Formula	Space group	Theory	Remark	Heaviest principal electron mass [m0]
ScGeSe3	R-3	a calculation of effective masses (r2SCAN on HSE06+D3's structure, without spin-orbit coupling)	or more	50